Computed values

Crystal & Space group & Case & Method & Remark & Result \\
\hline
Ti$_{6}$Pb$_{2}$O (titanium lead oxide) & P$\bar{3}$m1, #164 & - & LDA & - & density of states within about 0.2 eV of the Fermi energy 1.027 states/eV per atom \\
intermetallic Ba$_{3}$Mg$_{2}$ & P4/mmm, #123 & (101)-oriented surface, 16.8 Å thick layer & LDA & - & density of states within about 0.2 eV of the Fermi energy 0.983 states/eV per atom \\
BaAuO$_{2}$ (barium gold oxide) & R$\bar{3}$m, #166 & (11$\bar{2}$0)-oriented surface, 10.4 Å thick layer & optB86b-vdW & - & density of states within about 0.2 eV of the Fermi energy 1.617 states/eV per atom \\
Nb$_{3}$Si$_{2}$ (niobium silicide) & P4/mbm, #127 & - & r²SCAN-L & - & density of states within about 0.2 eV of the Fermi energy 0.634 states/eV per atom \\
W$_{3}$Si$_{4}$ (tungsten silicide) & I4/mmm, #139 & (100)-oriented surface, 6.3 Å thick layer & HSE06 & - & density of states within about 0.2 eV of the Fermi energy 0.477 states/eV per atom \\
intermetallic NbNi$_{2}$ & P6$_{3}$/mmc, #194 & (10$\bar{1}$0)-oriented surface, 12.3 Å thick layer & r²SCAN & - & density of states within about 0.2 eV of the Fermi energy 1.262 states/eV per atom \\
Sc2FeSi2 & C2/m & - & HISS & - & density of states within about 0.2 eV of the Fermi energy 0.295 states/eV per atom \\
NpN (neptunium nitride) & Fm$\bar{3}$m, #225 & (001)-oriented surface, 19.2 Å thick layer & LDA & - & density of states within about 0.2 eV of the Fermi energy 2.313 states/eV per atom; spin polarization around the Fermi energy 75.77 % \\
SrMgPdGe2 & I-4m2 & (100) surface, 8.6 Å film & optB86b-vdW & doubtful & density of states within about 0.2 eV of the Fermi energy 0.481 states/eV per atom \\
MgZn2-type CaCd$_{2}$ & - & (10$\bar{1}$0)-oriented surface, 15.4 Å thick layer & r²SCAN & - & density of states within about 0.2 eV of the Fermi energy 0.506 states/eV per atom \\
intermetallic Nb$_{7}$Rh$_{6}$ & R$\bar{3}$m, #166 & (10$\bar{1}$1)-oriented surface, 8.9 Å thick layer & PBEsol & - & density of states within about 0.2 eV of the Fermi energy 1.167 states/eV per atom \\
CoPdAu2Sn4 & C2/m & (010) surface, 10.3 Å film & BLYP & - & density of states within about 0.2 eV of the Fermi energy 0.652 states/eV per atom \\
intermetallic Hf$_{2}$VPt & P4/mmm, #123 & - & PBEsol+SOC & - & density of states within about 0.2 eV of the Fermi energy 1.050 states/eV per atom \\
MnGaSi & I4/mmm & (110) surface, 8.3 Å film & PBEsol & - & density of states within about 0.2 eV of the Fermi energy 0.634 states/eV per atom; spin polarization around the Fermi energy -21.59 %; maximum site-projected spin moment 1.997 μ_B \\
CaFePN & P4/nmm & (100) surface, 3.6 Å film & r²SCAN+SOC & - & density of states within about 0.2 eV of the Fermi energy 0.331 states/eV per atom; maximum site-projected spin moment 2.182 μ_B; maximum absolute m$_{orb}$ over all atomic sites 0.047 μ_B \\
CuGa$_{2}$Te$_{4}$ (copper gallium telluride) & I$\bar{4}$2m, #121 & - & vdW-DF-cx & - & density of states within about 0.2 eV of the Fermi energy 0.481 states/eV per atom \\
Y4SnC2Bi & P-6m2 & (11-20) surface, 5.4 Å film & r²SCAN+D3(BJ)-ATM & - & density of states within about 0.2 eV of the Fermi energy 0.560 states/eV per atom \\
intermetallic Y$_{5}$Zn & P4/mmm, #123 & (101)-oriented surface, 10.2 Å thick layer & PBEsol & - & density of states within about 0.2 eV of the Fermi energy 1.532 states/eV per atom \\
intermetallic Au$_{3}$CuIn & P2$_{1}$/c, #14 & (001)-oriented surface, 12.5 Å thick layer & r²SCAN+SOC & doubtful & density of states within about 0.2 eV of the Fermi energy 0.281 states/eV per atom \\
Hf$_{5}$N$_{4}$ (hafnium nitride) & I4/m, #87 & (101)-oriented surface, 11.5 Å thick layer & r²SCAN+SOC & - & density of states within about 0.2 eV of the Fermi energy 0.432 states/eV per atom \\
La$_{2}$Sc$_{2}$BiSb (lanthanum scandium bismuth antimonide) & I4mm, #107 & (100)-oriented surface, 4.5 Å thick layer & r²SCAN & - & density of states within about 0.2 eV of the Fermi energy 1.795 states/eV per atom \\
intermetallic RuIr$_{5}$ & Cmmm, #65 & (100)-oriented surface, 5.7 Å thick layer & HSE06 & - & density of states within about 0.2 eV of the Fermi energy 0.781 states/eV per atom \\
Ra$_{2}$LuMoO$_{6}$ (radium lutetium molybdenum oxide) & Fm$\bar{3}$m, #225 & - & HISS & - & density of states within about 0.2 eV of the Fermi energy 0.360 states/eV per atom \\
BaLaPd2Sb2 & P-3m1 & (11-20) surface, 9.1 Å film & r²SCAN+SOC & doubtful & density of states within about 0.2 eV of the Fermi energy 0.576 states/eV per atom \\